Simulation summary

Calculations on a C interstitial paired with O at an interstitial site in 4H-carborundum (4H polytype, charge -1, spin 1/2, about Cs symmetry, nucleus: C with 4 Si at 1.84 to 1.91 Å, 2.74 Å from the atom with the most spin, mean of 2 alike) with DD-PBE0 on HSE06 geometries yield an isotropic ¹³C hyperfine coupling a of 30.3 MHz, an axial ¹³C hyperfine coupling b (A∥ = a + 2b) of 2.71 MHz and a net spin on the atom (in its Voronoi cell) of 0.029 electrons. Calculations on a substitutional N atom in diamond (carbon) (charge 0, spin 1/2, about C3v symmetry, nucleus: C with 4 C at 1.54 to 1.55 Å, 2.52 Å from the atom with the most spin, mean of 6 alike) with PBEsol on HSE06 geometries yield an isotropic ¹³C hyperfine coupling a of 8.30 MHz, an axial ¹³C hyperfine coupling b (A∥ = a + 2b) of 1.02 MHz and a net spin on the atom (in its Voronoi cell) of 0.009 electrons.